DFT results

a 5-atom Pt cluster on Si(111), with one CH3 on each top Si atom, lowest form found, unreacted with the surface | PBEsol (remark: the same calculation in r2SCAN+rVV10 missed its lab check; a larger cell may hold a lower, longer shape; rests on an intact structure that is metastable against reacting with the surface; the program warned about an electronic state; a cluster changed between flat and heaped in this method; the flat form may be barely stable, or a saddle) | binding energy per atom against free atoms (positive if bound): 3.80 eV
a 6-atom Ni cluster on bare α-Al2O3(0001), lowest form found, unreacted with the surface | rev-vdW-DF2 (remark: the same calculation in r2SCAN+rVV10 missed its lab check; the program warned about an electronic state; the flat form isn't level) | binding energy per atom against free atoms (positive if bound): 3.39 eV